| compound | case | method | remark | result |
|---|---|---|---|---|
| rutile titania | ruthenium replacing titanium, total spin moment of 1 μB in the -1 charge state and 0 μB in the -2 charge state | DD-r²SCAN | depends on the cell's size | (−1/−2) level relative to the valence band maximum 2.79 eV; (−1/−2) level's depth below the conduction band minimum 0.68 eV |
| the gas-phase protolysis AlH(CH3)2 + HN(CH3)2 → AlH(N(CH3)2)(CH3) + CH4 | - | ωB97M-V//ωB97X-D3(BJ) | this method missed its lab check on activation energies | ΔH‡ (298 K, singlet path, vs. separated reactants) 9.0 kJ/mol |
| monoclinic gallium(III) oxide | carbon replacing oxygen adjacent to beryllium replacing gallium, net charge +1, O and Ga sites with O–Ga bond lengths of 1.84–1.94 Å (×3) and 1.84–1.87 Å (×4) respectively | r2SCAN | - | Bader charge of one O atom 3.0 Å from the defect center -1.30 e; Bader charge of one O atom 3.4 Å from the defect center -1.30 e; Bader charge of one Ga atom 3.5 Å from the defect center 1.99 e; Bader charge of one O atom 3.6 Å from the defect center -1.30 e; mean QTAIM charge q(O) of 2 atoms 3.7 Å from the centre of the defect -1.29 e; Bader charge of one Ga atom 3.8 Å from the defect center 1.92 e |
| shorted capacitor of polar (Pca21) ZrO2 (001) on Ti-ended TiN(111) and under Mo(110) | 8 cation planes thick, rock-salt TiN and bcc Mo strained to fit the film, abrupt single-domain model, polarization counted from cubic fluorite, at the bottom electrode | LDA on r²SCAN+rVV10 geometries | the same calculation in r2SCAN+rVV10 missed its lab check; a band edge is near the Fermi level in r2SCAN+rVV10, so carriers may spill into the film; electrons in the film probably pin an interface's barrier; includes any change in the interface's bonding | electron barrier change ΔΦ_n upon polarization switching (away from the electrode minus toward it) 0.51 eV |